Simulation summary

According to PET-OMat-S (machine-learned potential), the point defect H_i⁰ in Y2Ru3Ni in No. 166 (vs. pure elements, 24 atoms/cell) has a formation energy of 0.12 eV.
According to DFT-PBEsol, the point defect P_Ga⁰ in GaAl2As2P in No. 156 (vs. pure elements, 24 atoms/cell) has a formation energy of 2.21 eV.
According to DFT (LDA), the point defect La_i⁰ in NaLaNi4Si2 in No. 187 (vs. pure elements, 32 atoms/cell) (remark: doubtful: it includes the strain energy of another functional's geometry) has a formation energy of -2.13 eV.
According to revPBE, the point defect Ta_Al⁰ in alumotantite (AlTaO4) (vs. pure elements, 48 atoms/cell) (remark: doubtful: it includes the strain energy of another functional's geometry) has a formation energy of 3.74 eV.
According to MACE-MPA-0 (machine-learned potential), the point defect O_i⁰ in GaAlN2 in No. 156 (vs. pure elements, 48 atoms/cell) has a formation energy of 1.25 eV.
At the DFT-PBEsol level, the point defect V_Mo⁰ in ZrMo2 in No. 141 ((001) biaxial strain ε = -0.8%, 24-atom cell, Mo-rich limit) shows a formation energy of 3.32 eV.
At the DFT-PBE level, the point defect Sn_In⁰ in Nb6InSn in No. 200 (vs. pure elements, 32 atoms/cell) (remark: doubtful: it includes the strain energy of another functional's geometry) shows a formation energy of -0.75 eV.
According to SevenNet-0 (machine-learned potential), the point defect V_Zr⁰ in Hf2ZrCN2 in No. 139 (vs. pure elements, 30 atoms/cell) has a formation energy of 4.49 eV.
At the PET-OMat-S (machine-learned potential) level, the point defect Ti_i⁰ in TiSiC2 in No. 160 (vs. pure elements, 28 atoms/cell) shows a formation energy of 1.16 eV.
At the DFT-r2SCAN level, the point defect V_Y⁰ in CaCu5-type YCu5 (36-site supercell, μ_Cu at the Cu-rich limit) shows a formation energy of 1.99 eV.
At the PBE+D3 level, the point defect V_Se⁰ (site 2 of 3) in Mg2Zn4Se3Te3 in No. 156 (vs. pure elements, 36 atoms/cell) (remark: doubtful: it includes the strain energy of another functional's geometry) shows a formation energy of 3.39 eV.
According to PET-OMat-S (machine-learned potential), the point defect Ca_Na⁰ in Na3CaYSe4 in No. 215 (vs. pure elements, 36 atoms/cell) has a formation energy of -0.74 eV.